Computed values

Within r2SCAN, Zn on Ta's site in Aurivillius-phase SrBi2Ta2O9 [Cmc21] (remark: this charge state isn't settled) is found to have a Bader charge of the Zn atom in charge state +2 of 1.40 e, a Bader charge of the Zn atom in charge state +1 of 1.40 e, a Bader charge of the Zn atom in charge state 0 of 1.40 e and a Bader charge of the Zn atom in charge state -3 of 1.41 e. The added Zn atom (originally bonded to 5 F) carrying 2 hfac (the surface has 2 F fewer) on (110) ZnF2 with one additional ZnF2 unit (1.65 nm² slab cell) was studied in r2SCAN+rVV10, where its net Bader charge on the Zn atom equals 1.47 e, its total Bader charge of the ligands equals -1.41 e, its distance the Zn atom is displaced outwards equals 0.28 Å, its shortest bond length between the Zn atom and the surface equals 2.02 Å and its CN of Zn to the surface (remaining bonds, excluding ligands) equals 2. Within r2SCAN+rVV10, a top Zn atom (originally bonded to 3 O) carrying 2 Cl and 1 py (the surface has 2 H on its O atoms; py = pyridine) on clean (10-10) facet of wurtzite-structure ZnO (1.34 nm² slab cell) (remark: a state may be metastable) is found to have a net Bader charge on the Zn atom of 1.23 e, a total Bader charge of the ligands of -1.15 e, a distance the Zn atom is displaced outwards of 2.13 Å, a shortest bond length between the Zn atom and the surface of 1.93 Å and a CN of Zn to the surface (remaining bonds, excluding ligands) of 1. Within r2SCAN, Zn on Cu's site in Cu2O [Pn-3m] is found to have a Bader charge of the Zn atom in charge state +1 of 0.99 e and a Bader charge of the Zn atom in charge state 0 of 0.76 e.